[PBEsol] orthorhombic AuCdPb8 in C222, orthorhombic, constrained to the AuCdIn8 lattice: mean distance to the nearest neighbour = 2.840 Å, mean distance from the Pb site to its 4 nearest neighbours = 2.948 Å
[PET-OMAD-S (machine-learned potential)] cubic Ga4PN3 in P-43m, cubic, biaxial ε_∥ = -1%, (111) plane: volume = 13.1 Å³ per atom
[PBEsol] InGa2Sb3 in C222: elastic Debye temperature = 226.5 K
[PBEsol] tetragonal SrPbZr2O6 in I-42m, tetragonal, uniaxial strain ε = +3% along [100] (remark: doubtful): hole mass (harmonic mean over directions) = 1.624 m_e
[PBE] W2Se3Te, isolated sheet: lattice constant a = 3.380 Å, lattice constant b = 5.842 Å, mean distance to the nearest neighbour = 2.580 Å, height between the outermost atoms = 3.571 Å, shortest distance from W to its first shell of neighbours = 2.544 Å, longest distance from W to its first shell of neighbours = 2.732 Å
[PET-OMat-S (machine-learned potential)] rhombohedral MnCoS2 in R-3m, rhombohedral: lowest optical phonon at the zone centre (negative if imaginary) = 31.86 cm⁻¹
[PBEsol] rock-salt LaAs (remark: doubtful): density of states within about 0.2 eV of the Fermi level = 0.113 states/eV per atom
[r²SCAN+D3(BJ)] InAlN2 in P3m1, +1.5% biaxial strain in the (0001) plane, other dimensions held (remark: without LO-TO splitting): highest zone-center phonon = 708 cm⁻¹
[LDA] 3R-MoSe2 in R3m: volume = 19.3 Å³ per atom
[PBEsol] rhombohedral FeCoSi4 in R-3m, rhombohedral, at p = 10 GPa: volume = 12.1 Å³ per atom
[vdW-DF-cx] tetragonal Li3SbO4 in I4/mmm, tetragonal, biaxially strained by +2.4% in the (001) plane, cell otherwise fixed: energy relative to the unstrained cell = 9.950 meV/atom, mean in-plane stress, positive in tension = 6.522 GPa
[PBE] cubic Na3PBr6 in Fm-3m, cubic, at p = 1 GPa: lattice constant a = 10.65 Å, density = 3.181 g/cm³, mean distance to the nearest neighbour = 2.813 Å, mean distance from the Na site to its first shell of neighbours = 3.572 Å